First-principles data

r2SCAN+rVV10 gives NbTe<sub>4</sub>(111) on top of rhombohedral MoS<sub>2</sub>(0001) a shortest distance across of 3.32 Å and an interface dipole of -0.228 eV.

r2SCAN+rVV10 gives Fm-3m YP(100) on I4/mmm Rb2HgO2(001) a shortest distance across of 2.42 Å and an interface dipole of 3.63 eV.

r2SCAN+rVV10 gives Imm2 Cu2GeTe3(010) on P42/mnm GeO2(100) a shortest distance across of 2.17 Å and an interface dipole of -1.01 eV.

r2SCAN+rVV10 gives RuO<sub>2</sub>(110) on top of MgO(100) a shortest distance across of 2.07 Å and an interface dipole of 1.28 eV.

r2SCAN+rVV10 gives P-6m2 MoP(10-10) on Fm-3m Mg2Ge(111) a shortest distance across of 2.50 Å and an interface dipole of 2.16 eV.

r2SCAN+rVV10 predicts that Cu(111) on top of CaB<sub>2</sub>O<sub>4</sub>(101) has a shortest distance across of 1.98 Å and an interface dipole of 1.09 eV.

r2SCAN+rVV10 gives zinc-blende BN(110) on top of trigonal GeO<sub>2</sub>(10-10), coincidence cell 3 a shortest distance across of 1.41 Å and an interface dipole of -1.51 eV.

r2SCAN+rVV10 gives body-centered cubic W(110) on top of InBr(010), coincidence cell 2 a shortest distance across of 2.86 Å and an interface dipole of 1.44 eV.

r2SCAN+rVV10 predicts that WN(10-10) on top of Sc<sub>2</sub>Te<sub>3</sub>(001) has a shortest distance across of 2.33 Å and an interface dipole of -0.0274 eV.

r2SCAN+rVV10 gives SrCaSn(100) on top of trigonal SiO<sub>2</sub>(10-10) a shortest distance across of 2.15 Å.

r2SCAN+rVV10 predicts that Pbcn Mo2C(101) on R-3m NaYS2(0001) has a shortest distance across of 2.31 Å and an interface dipole of 3.11 eV.

r2SCAN+rVV10 gives Sb<sub>2</sub>Te<sub>3</sub>(0001) on top of Si(111), coincidence cell 2 a shortest distance across of 2.58 Å.

r2SCAN+rVV10 predicts that P4/nmm LaOBr(001) on Pn-3m Cu2O(110) has a shortest distance across of 2.37 Å and an interface dipole of -1.04 eV.

r2SCAN+rVV10 predicts that In(110) on top of Y<sub>2</sub>Si<sub>2</sub>O<sub>7</sub>(110) has a shortest distance across of 2.36 Å and an interface dipole of 0.443 eV.

r2SCAN+rVV10 predicts that MoSi<sub>2</sub>(001) on top of Ca<sub>3</sub>SiO(001) has a shortest distance across of 2.79 Å and an interface dipole of 2.35 eV.

r2SCAN+rVV10 predicts that ZrB<sub>2</sub>(11-20) on top of CaPdF<sub>6</sub>(01-12) has a shortest distance across of 1.46 Å and an interface dipole of -2.50 eV.

r2SCAN+rVV10 predicts that Y<sub>3</sub>Ge<sub>4</sub>(001) on top of orthorhombic perovskite BaTiO<sub>3</sub>(010) has a shortest distance across of 2.18 Å and an interface dipole of -0.479 eV.

r2SCAN+rVV10 gives Pnma PtSi(011) on P21/c GeS2(001) a shortest distance across of 2.08 Å and an interface dipole of -0.335 eV.

r2SCAN+rVV10 gives Au(111) on top of CdP<sub>2</sub>(110) a shortest distance across of 2.40 Å and an interface dipole of 0.992 eV.

r2SCAN+rVV10 gives Pm-3m FeRh(100) on Fm-3m NaBr(100) a shortest distance across of 2.88 Å and an interface dipole of 1.53 eV.

r2SCAN+rVV10 gives In(001) on top of K<sub>2</sub>S<sub>3</sub>(010) a shortest distance across of 2.53 Å and an interface dipole of 0.0732 eV.

r2SCAN+rVV10 predicts that C2/m NbAs2(20-1) on Ibam Ba2ZnAs2(010) has a shortest distance across of 2.74 Å and an interface dipole of 2.57 eV.

r2SCAN+rVV10 gives IrGe(011) on top of LiI(111), coincidence cell 2 a shortest distance across of 2.58 Å and an interface dipole of 0.820 eV.

r2SCAN+rVV10 gives RuAl(100) on top of CuBSe<sub>2</sub>(110) a shortest distance across of 1.98 Å and an interface dipole of -0.133 eV.